We ran HISS on a three-Ga-backed N dangling-bond trap near the Al2O3-on-GaN(0001) interface (1.1 Å into the GaN from interface 2, the N face, (000-1), of GaN against Al2O3, total charge 0, reaction: N-H + H′2 → N-H′ + HH′) (remark: one path at one site in one model; not checked against measurements) and found that its Ea,fwd is 2.01 eV, its Ea,rev is 2.01 eV and its energy of reaction (final minus initial state) is 0.00 eV.
When the gas-phase dissociation HfCl2(OiPr) → HfCl2 + OiPr is calculated with B2GP-PLYP-D3(BJ)//ωB97X-D3(BJ) (remark: not checked against measurements; spin-contaminated), the D_0 is 5.49 eV.
When gaseous Ru(OMe)2⁺ (doublet, cation of: dimethoxoruthenium) is calculated with ωB97X-D3(BJ) (remark: a ground state's spin is unsure), the zero point energy (ZPE) is 2.282 eV.
We ran r2SCAN meta-GGA on an O atom (bonded to 2 Ga and 1 Zn; to 2 Ga and 2 Zn without the defect; 2.88 Å from the defect) at an O vacancy holding one H (charge +1; as H on metal; the missing O was bonded to 2 Ga and 1 Zn; nearest metals Ga at 1.8 Å, Zn at 2.2 Å, Ga at 2.8 Å, Ga at 3.1 Å and Ga at 3.3 Å) in amorphous Ga-Zn oxide (Ga:Zn = 2:1) (remark: such values missed their lab check; a learned potential made the glass) and found that its ¹⁷O quadrupole coupling constant (C_Q) is 4.18 MHz and its asymmetry parameter of the nuclear quadrupole interaction is 0.75.
We ran r²SCAN+rVV10 on a freestanding (100)-oriented Hf0.5Zr0.5O2 thin film 6 cation layers thick, cut from the ferroelectric orthorhombic Pca2_1 phase (polar axis c, Hf and Zr in alternate planes, in-plane lattice relaxed, with areas as cut, bare, faces named by its polarization as cut) (remark: not checked against measurements; the film left that phase as it relaxed, and what it became depends on the search; the k-mesh can miss a band edge) and found that its surface ionization energy at the positive end of the polarization is 8.38 eV, its ionization potential of the negatively polarized surface is 8.39 eV, its EA of the positively polarized surface is 3.89 eV, its P− surface electron affinity is 3.89 eV and its calculated band gap (counting any surface states) is 4.49 eV.
When an additional vanadium atom in the amorphous Ti37Al27C36 matrix (relaxed from the largest voids, mean over sites) is calculated with RPBE on r²SCAN geometries (remark: not checked against measurements; a learned potential made the glass; the glass settled further at some sites), the solution energy relative to bulk V is 0.33 eV.
We ran detailed balance with unit sticking on RPBE//rev-vdW-DF2 on AlH3 adsorbed on Rh(111) (remark: the same calculation in rev-vdW-DF2 missed its lab check on binding energies) and found that its base-10 logarithm of the desorption rate constant in s⁻¹ at 200 °C is -16.3, its base-10 logarithm of the desorption rate constant in s⁻¹ at 300 °C is -10.7 and its base-10 logarithm of the desorption rate constant in s⁻¹ at 400 °C is -6.8.
When a C atom (bonded to 3 H and C; C-C 1.53 Å) of intact adsorbed AlEt3 on amorphous Al2O3 with 7.2 F atoms/nm² (coverage 0.90 per nm²) is calculated with PBEsol ΔSCF on r²SCAN+rVV10 geometries (remark: not checked against measurements; one small patch, and a learned potential made the glass; the surface is metastable, as it has a lower form; partly dissociated, with a bond stretched by over 18%; a bond of the surface opens), the C 1s core-level shift with respect to C bound to 3 H and one C in gas-phase triethylaluminum is 0.56 eV.